1. a-InGaZnO4 cooled at a rate of 270 × 10¹² K/s, O atom (of a hydroxyl; neighbours In at 2.10 Å (which has 5 O), Zn at 2.14 Å (4 O), Zn at 2.23 Å (4 O); H at 0.975 Å; 0.97 Å from the defect) at interstitial H (charge +1; as a hydroxyl; nearest metals Zn at 2.3 Å, Zn at 2.6 Å, In at 2.7 Å, Ga at 2.7 Å and Zn at 2.7 Å), 1 eV broadening, energy scale calibrated to ZnO's measured peak: r²SCAN with half a core hole (remark: not checked against measurements; a learned potential made the glass) maximum cross-section σ_max of the 1st of 3 O K-edge absorption peaks 0.80 Mb, O K-edge XAS peak cross-section (peak 2 of 3) 1.36 Mb, σ_peak (O K-edge XAS, peak 3 of 3) 1.15 Mb
2. In-Ga-O in the amorphous phase (In:Ga at. ratio 2:1), O atom (neighbours Ga at 1.85 Å (which has 4 O), In at 2.19 Å (5 O), In at 2.20 Å (6 O), In at 2.39 Å (6 O); 2.52 Å from the defect) at an O vacancy (charge +2; the missing O was bonded to 3 In; nearest metals In at 1.8 Å, In at 2.1 Å, In at 2.5 Å, In at 3.3 Å and Ga at 3.3 Å), 1 eV broadening, energy scale calibrated to ZnO's measured peak: LAK with a full core hole on r²SCAN geometries (remark: not checked against measurements; a learned potential made the glass; includes a lasting rearrangement of the glass) maximum cross-section σ_max of the 1st of 4 O K-edge absorption peaks 1.25 Mb, O K-edge XAS peak cross-section (peak 2 of 4) 0.71 Mb, σ_peak (O K-edge XAS, peak 3 of 4) 0.59 Mb, O K-edge XAS peak cross-section (peak 4 of 4) 0.36 Mb
3. In-Ga-O in the amorphous phase (In:Ga at. ratio 1:2), O atom (neighbours Ga at 1.86 Å (which has 4 O), In at 2.06 Å (4 O), In at 2.14 Å (5 O)), defect-free, quenched sample 8, 1 eV broadening, energy scale calibrated to ZnO's measured peak: r²SCAN with half a core hole (remark: not checked against measurements; a learned potential made the glass) maximum cross-section σ_max of the 1st of 3 O K-edge absorption peaks 0.96 Mb, O K-edge XAS peak cross-section (peak 2 of 3) 0.96 Mb, σ_peak (O K-edge XAS, peak 3 of 3) 0.69 Mb
4. In-Zn-O in the amorphous phase (In:Zn at. ratio 1:3), O atom (neighbours Zn at 1.95 Å (which has 4 O), Zn at 1.97 Å (4 O), Zn at 2.01 Å (4 O), In at 2.28 Å (5 O)), defect-free, quenched sample 5, 1 eV broadening, energy scale calibrated to ZnO's measured peak: r²SCAN with a full core hole (remark: not checked against measurements; a learned potential made the glass) maximum cross-section σ_max of the 1st of 3 O K-edge absorption peaks 1.01 Mb, O K-edge XAS peak cross-section (peak 2 of 3) 0.83 Mb, σ_peak (O K-edge XAS, peak 3 of 3) 0.64 Mb
5. amorphous InGaZnO_x (In/Ga/Zn molar ratio 2/1/1), O atom (neighbours Zn at 1.99 Å (which has 4 O), Zn at 2.02 Å (5 O), Zn at 2.06 Å (4 O), In at 2.22 Å (6 O)), defect-free, quenched sample 6, 1 eV broadening, energy scale calibrated to ZnO's measured peak: LAK with a full core hole on r²SCAN geometries (remark: not checked against measurements; a learned potential made the glass) maximum cross-section σ_max of the 1st of 3 O K-edge absorption peaks 1.47 Mb, O K-edge XAS peak cross-section (peak 2 of 3) 0.67 Mb, σ_peak (O K-edge XAS, peak 3 of 3) 0.45 Mb
6. glassy Ga2O3, O atom (neighbours Ga at 1.83 Å (which has 4 O), Ga at 1.86 Å (4 O), Ga at 1.92 Å (5 O)), defect-free, quenched sample 5, 1 eV broadening, energy scale calibrated to ZnO's measured peak: r²SCAN with half a core hole (remark: not checked against measurements; a learned potential made the glass) maximum cross-section σ_max of the 1st of 2 O K-edge absorption peaks 1.27 Mb, O K-edge XAS peak cross-section (peak 2 of 2) 1.40 Mb